We ran r²SCAN on the complex formed by a substitutional Cl impurity at the C site and a substitutional Sc impurity at the Si site (Cl_C–Sc_Si) in 4H-SiC (4H polytype, charge -2, on the C site with 4 Si at 1.88 to 1.90 Å and the Si site with 4 C at 1.88 to 1.89 Å, atom: Sc with 3 C at 2.07 to 2.14 Å and 1 Cl at 2.31 Å, part of the defect) and found that its ground-state Bader charge of Sc is 1.70 e.

When a substitutional Sc impurity at the Al site (Sc_Al) in OsAl [Pm-3m] is calculated with r²SCAN, the Bader charge on Sc is 1.53 e, the magnetic moment on the Sc atom is 0 Bohr magnetons, the relaxation volume ΔV_rel is 6.2 Å3, the closest Sc-Os contact is 2.68 angstrom and the closest Sc-Al contact is 2.98 angstrom.

We ran r²SCAN on the complex formed by a substitutional F impurity at the O site and a substitutional Sc impurity at the Hf site (F_O–Sc_Hf) in HfZrO4 [Pc] (polar orthorhombic phase, Hf and Zr in alternate (001) planes, charge -2, on the O site with 2 Zr at 2.04 to 2.16 Å and 1 Hf at 2.13 Å, atom: Sc with 6 O at 2.06 to 2.25 Å and 1 F at 2.27 Å, part of the defect) and found that its ground-state Bader charge of Sc is 2.12 e.

We ran r2SCAN+rVV10 on single Sc atom on freestanding monolayer 1H-WSe2 with one W and three adjacent Se atoms removed from the upper face (relaxed adsorption configuration, approached from below) and found that its Bader charge of Sc is 1.55 e, its Hirshfeld magnetic moment of Sc is 0.00 Bohr magnetons, its net spin moment is 1 Bohr magnetons, its shortest scandium–selenium distance is 2.53 angstrom and its shortest scandium–tungsten distance is 2.90 angstrom.